Task: estimate the RPBE on rescaled r²SCAN geometries result for an unsupported (100) film with a thickness of 0.77 nm, made of Ir (iridium) [Fm3̄m] (slab of 4 atomic layers, ordered N adlayer (6.7 atoms/nm²) on the top surface).
Answer: Fermi-level DOS normalized per conductor atom 1.05 states/(eV atom)

Q: What does r²SCAN-D4//ωB97X-D3(BJ) give for gaseous RuO(OH)2⁻ (doublet, anion of: dihydroxooxoruthenium)?
A: The E_el(quartet) − E_el(doublet) is 0.47 eV.

Task: estimate the scalar-relativistic CCSD(T) result for a single gas-phase pair of neutral He and Be atoms (lowest electronic state found, relative to the separated-atom limit) (remark: not checked against measurements).
Answer: interaction energy at a separation of 0.25 Å 181.8 eV, interaction energy at a separation of 0.3 Å 132.1 eV, interaction energy at a separation of 0.35 Å 97.93 eV, interaction energy at a separation of 0.4 Å 73.46 eV, interaction energy at a separation of 0.45 Å 55.52 eV and interaction energy at a separation of 0.5 Å 42.23 eV

Q: What does r²SCAN+rVV10 give for GeCl4 adsorbed on amorphous Al2O3 with 7.2 OH per nm² (coverage 0.90 per nm², intact) (remark: one small patch, and a learned potential made the glass; the surface is metastable, as it has a lower form; a bond of the surface opens)?
A: The adsorbate charge state from Bader charge analysis (net charge, electron gain negative) is -0.14 e and the adsorbate-induced shift of the vacuum level is 0.68 eV.

Task: estimate the HSE06 ΔSCF on r²SCAN+rVV10 geometries result for an O atom (bonded to C; one of 3 alike) of gaseous tricarbonyl(1,3-cyclohexadiene)ruthenium (Ru(chd)(CO)3) (isolated molecule) (remark: its lab check passed, but lacked some of these elements).
Answer: O 1s core-electron binding energy (CEBE) relative to vacuum after calibration to a single measured line 539.25 eV and O 1s CLS relative to O coordinated to 2 H in an isolated H₂O molecule -0.65 eV

Task: estimate the PBE0-D3(BJ)/SMD//B3LYP-D4 result for the aqueous-phase oxidation of Ga(OH)₂(H₂O)-AsH₂ (a model cluster for GaAs) with H₂O₂ at the Ga-As bond (multistep oxidation in 1 M etchant with 3 extra explicit solvent waters) (remark: this method missed its lab check; includes the metal's uptake of water; the metal may hold too few waters).
Answer: Gibbs free energy of the reactant complex relative to the separated reactants at 25 °C -12.4 kJ/mol, Gibbs energy of the first transition state relative to the separated reactants (As-O forms, O-O breaks and 2 H transfers, 25 °C) 83.9 kJ/mol, Gibbs energy of the first intermediate relative to the separated reactants (with the bond whole and no new group other than water on the metal after the oxidant has split, 25 °C) -258.5 kJ/mol, Gibbs energy ΔG at 25 °C of transition state 2 (2 hydrogen transfers) referenced to infinitely separated reactants -259.4 kJ/mol, Gibbs energy of the second intermediate relative to the separated reactants (with the bond whole and no new group other than water on the metal after the oxidant has split, 25 °C) -276.4 kJ/mol and Gibbs energy of the third transition state relative to the separated reactants (Ga-O forms and Ga-As breaks, 25 °C) -249.9 kJ/mol

Q: What does HSE06 on r²SCAN geometries give for 3.0×10²¹ cm⁻³ In-doped SiC (polytype 4H, P63mc, Si-site dopant fraction 6.25%) (periodically repeated neutral dopants, h site coordinated by 4 C, r2SCAN lattice constants of the pristine host, site symmetry 3m, no SOC) (remark: not checked against measurements)?
A: The theoretical band gap E_g of the undoped host is 3.137 eV.

Task: estimate the ωB97M-V/SMD//B3LYP-D4 result for the aqueous cleavage of the Si-O bond of Si(OH)2-O in the ring Si(OH)2O(SiH2O)4 (a cluster model of SiO2) by HF with H3O⁺ (associative route in 1 M pre-associated etchant with 3 extra explicit solvent waters) (remark: this method missed its lab check).
Answer: electronic energy change from the isolated reactants to intermediate 3 (adduct) -41.4 kJ/mol, E_el(TS4, Si–O cleavage) − E_el(separated reactants) -32.8 kJ/mol and electronic energy of the product complex relative to the isolated reactants -63.6 kJ/mol

Task: estimate the scalar-relativistic Hartree-Fock result for a single gas-phase pair of neutral Ag and Hg atoms (lowest electronic state found, relative to the separated-atom limit) (remark: not checked against measurements).
Answer: interaction energy at a separation of 1.5 Å 40.81 eV, interaction energy at a separation of 1.6 Å 26.89 eV, interaction energy at a separation of 1.8 Å 11.63 eV, interaction energy at a separation of 2 Å 4.981 eV, interaction energy at a separation of 2.2 Å 2.103 eV and interaction energy at a separation of 2.4 Å 0.876 eV

Q: What does ωB97X-D3(BJ) give for gaseous PbCl4⁺ (doublet, cation of: lead tetrachloride)?
A: The ZPE correction is 0.117 eV, the minimum harmonic frequency ω_min is 70 cm-1 and the harmonic wavenumber of the highest-frequency mode is 423 cm-1.

Task: estimate the HSE06 on r²SCAN+rVV10 geometries result for In-doped layered hexagonal GaN (33.3% of cation sites, layers held flat) (in-plane cell vectors of the wurtzite phase's (0001) plane scaled by +3% biaxial strain, one special quasi-random Ga₃₂In₁₆N₄₈ cell) (remark: not checked against measurements).
Answer: highest occupied eigenvalue with the wurtzite film's set to zero (anion alignment) 0.07 eV and conduction-band minimum (CBM) position vs. that of the WZ film, with energies lined up at the anions 0.26 eV

Task: estimate the r²SCAN + Kubo-Greenwood on PBEsol geometries result for randomly distributed B interstitials in Ta (tantalum) [Im3̄m] (concentration of 3.0 per 100 host sites, no thermal vibrations, isotropic average) (remark: not checked against measurements).
Answer: ρ_res 17.4 μΩ·cm and concentration-normalised residual resistivity of the defects 5.8 μΩ cm per % of sites